Computed values

compound & case & functional & remark & stable charge state at the VBM of amorphous HfO2 [e] & stable defect charge for the Fermi level at the bottom of the conduction band of amorphous HfO2 [e] \\
\hline
missing O atom with H added, near the boundary of amorphous HfO2 on amorphous SiO2 (model 2) & a-HfO2 side of interface 1, d = 1.0 Å & HSE06 hybrid DFT & one site in one model; shallow levels aren't counted; the passivant doesn't stay bonded at the defect; a nearby site is lower; a lower state of another sort isn't counted; its depth differs with its charge & 3 & 1 \\
H_i near the a-HfO2/a-Al2O3 interface & on the a-HfO2 side, 2.7 Å from interface 1, bonds: 1 O at charge +1, 2 Hf at charge -1 & TASK & one site in one model; shallow levels aren't counted; includes a wider rearrangement of the stack; its depth differs with its charge & 1 & -1 \\